Q: What does r²SCAN ΔSCF on HSE06 geometries give for an O atom (bonded to 1 O at 1.44 Å and 2 Ga at 1.93 to 2.11 Å; 4.2 Å from the defect's centre; 5.7 Å into the amorphous InGaZnO4 from the other interface) at interstitial O (charge 0; 6.2 Å into the amorphous InGaZnO4 from the interface) in a stack of a-SiO$_2$-coated a-InGaZnO$_4$ (remark: atoms' shifts narrowly missed their lab check; one small model of the interface; includes a wider rearrangement of the stack; atoms move off their sites)?
A: The defect-induced shift in the O 1s binding energy of the same atom is 2.46 eV.

Task: estimate the DFT (PBEsol) result for Au at the Σ5 (310)[001] symmetric tilt grain boundary in bcc Mo (one solute atom per 0.78 nm²) (remark: only its sign in r2SCAN was checked against measurements).
Answer: change in Griffith work of interfacial separation per solute atom (Rice-Wang, negative if embrittling), solute at the energetically preferred site on either fracture surface -1.49 eV

Q: What does HSE06 hybrid DFT give for the ($\mathrm{Al_{Y}}$ + $\mathrm{V_{O}}$) complex in C-type Y$_2$O$_3$ (charge +1, spin 1/2, on the Y site with 6 O at a mean 2.28 Å, about C1 symmetry, nucleus: O with 4 Y at 2.21 to 2.35 Å, 2.21 Å from the atom with the most spin)?
A: The ¹⁷O HFC principal value A$_{ii}$ (lowest in magnitude) is -13.9 MHz, the ¹⁷O HFC principal value A$_{ii}$ (second largest in magnitude) is -14.7 MHz, the ¹⁷O A-tensor eigenvalue of largest magnitude is -27.2 MHz and the core-polarization contribution to the ¹⁷O isotropic hyperfine coupling constant is 2.98 MHz.

Q: What does DD-r²SCAN give for the ($\mathrm{C_{Si}}$ + $\mathrm{V_{N}}$) complex in β-Si$_3$N$_4$ (space group P6$_3$/m, No. 176) (N site with 3 Si ligands, mean bond length 1.73 Å, net spin moment 1 μB when the charge is 0 and 0 μB when it is -1, metastable geometry at charge -1) (remark: such values missed their lab check)?
A: The reorganization energy in charge state 0, from the optimized geometry of charge state -1 is 1.57 eV, the S (q = 0, from the q = -1 geometry) is 30, the effective vibrational energy ħΩ of the charge 0 state along the 0/-1 configuration coordinate is 49 meV, the reorganization energy in charge state -1, from the optimized geometry of charge state 0 is 1.28 eV, the S (q = -1, from the q = 0 geometry) is 21 and the effective vibrational energy ħΩ of the charge -1 state along the 0/-1 configuration coordinate is 57 meV.

Q: What does optB88-vdW on rev-vdW-DF2 geometries give for an ordered monolayer of the sulfonic acid C18H38O3S (R-SO3H → RSO3* + ½ H2, R = octadecyl) on Ta(110) (clean surface) (packing density 4.35 molecules/nm², 1 per supercell) (remark: not checked against measurements; noisy by about 0.05 eV)?
A: The Φ$_{bare}$ is 4.99 eV.

Q: What does rev-vdW-DF2//r²SCAN+rVV10 give for the etch step *In + *OH + HBr(g) → *In-Br + H2O(g) (HBr turning OH into H2O) on hydroxylated bixbyite In$_2$O$_3$(111) with 3.4 bridging OH per nm² (1.78 nm² slab model) (remark: not checked against measurements; a better way to the gas may need less; no saddle was found)?
A: The largest forward energy span between any two states of the reaction profile, including desorption is 0.90 eV.

Q: What does r2SCAN meta-GGA give for the ($\mathrm{Si_{Hf}}$ + $\mathrm{Si_{Hf}}$) complex in baddeleyite-type HfO$_2$ (ground-state structure at each charge state q) (remark: not checked against measurements)?
A: The lowest eigenvalue of the elastic dipole tensor in charge state -2, with the Fermi level at the VBM (positive for lattice expansion) is -10.8 eV, the intermediate principal value of the elastic dipole tensor (positive = expansive) for charge state -2, Fermi level at the VBM is 11.9 eV and the maximum eigenvalue of the elastic dipole tensor P$_{ij}$ for q = -2 and E$_F$ = E$_{VBM}$ (positive = expansive) is 13.8 eV.

Task: estimate the ωB97M-V//ωB97X-D3(BJ) result for Fe(CO)$_4$⁺ formation via neutral loss of PF$_3$ from Fe(CO)$_4$(PF$_3$)⁺ in the gas phase (remark: not checked against measurements; far from the other functionals; the double hybrid and the other functionals disagree; a ground state's spin is unsure).
Answer: 0 K dissociation energy 0.97 eV

Q: What does HSE06 hybrid DFT give for Fe on Ga's site near the interface of amorphous Al2O3 on amorphous InGa3Zn2O8 (0.4 Å into the amorphous InGa3Zn2O8 from interface 1, at a site bonded to 4 O) (remark: one site in one model; this method missed its lab check)?
A: The A$_{iso}$(57Fe) of the atom with the highest spin population, q = +1 is -18.2 MHz.

Q: What does r2SCAN meta-GGA give for Al on Si's site next to C on Si's site in α-quartz SiO2 (space group P3221) (net spin 1 μB at charge 0 and 0 μB at charge -1) (remark: such energies were too low in their lab check)?
A: The vertical luminescence energy for conduction-band electron capture, initial defect charge 0 is 3.00 eV and the vertical excitation energy from the VBM to the defect level, initial charge state 0 is 3.61 eV.

Q: What does r²SCAN-D4//ωB97X-D3(BJ) give for the gas-phase ligand exchange TiH(N(CH3)2)2Cl + SiH4 → TiH2(N(CH3)2)2 + SiH3Cl (remark: not checked against measurements)?
A: The Δ$_r$H(298 K) is 141.8 kJ mol⁻¹.

Task: estimate the r2SCAN meta-GGA result for Ru (space group P6$_3$/mmc, No. 194) (sheared along [$\bar{1}$$\bar{1}$23] on (11$\bar{2}$2), cell otherwise free to relax).
Answer: strain energy at 1.4% shear strain 1.8 meV atom⁻¹, strain energy at 3.5% shear strain 11.4 meV atom⁻¹ and strain energy at 7% shear strain 45.3 meV atom⁻¹

Q: What does HISS give for F_i defect in amorphous In-Zn oxide, cation ratio In:Zn = 1:5 (site where it relaxes to a fluoride ion in the -1 charge state, d(F–Zn) = 2.12, 2.15, 2.19 Å, E$_F$ = E$_C$, μ_F = ½E(F$_2$)) (remark: a learned potential made the glass; not checked against measurements; one site in one model)?
A: The formation energy at charge -1 is -3.65 eV.

Q: What does HSE06 on r²SCAN geometries give for an O atom (bonded to 2 In and 1 Ga; 2.65 Å from the defect) at an O vacancy holding one H (charge +1; as H on metal; the missing O was bonded to 3 In and 1 Ga; nearest metals Ga at 2.0 Å, In at 2.1 Å, In at 2.2 Å, In at 2.4 Å and In at 3.6 Å) in a-In-Ga-O (cation ratio In:Ga = 3:1) (remark: such values missed their lab check; a learned potential made the glass)?
A: The ¹⁷O quadrupolar coupling constant C_Q is 5.46 MHz.

Task: estimate the RPBE//rev-vdW-DF2 result for the reaction HI* + O* → OH* + I* on Sc/Si-terminated ScSi(010) (axes c < a < b) (remark: not checked against measurements).
Answer: surface reaction energy ΔE, each adsorbate in its own cell -2.34 eV

Task: estimate the ωB97M-V/SMD//B3LYP-D4 result for the second activated complex formed as HF splits the scandium–oxygen bond of Sc(OH)$_2$(H$_2$O)-OSc(OH)$_2$(H$_2$O) (a cluster mimicking Sc$_2$O$_3$) in aqueous solution (3 further explicit waters, etchant at 1 mol/L, a path on which the metal first binds the new group; at this point: Sc-O breaks).
Answer: Wiberg bond index (WBI) for the Sc-O bond to the departing group 0.07, charge of the central Sc in Knizia's intrinsic atomic orbital scheme 1.42 e and partial charge on the leaving oxygen from intrinsic atomic orbital analysis -0.84 e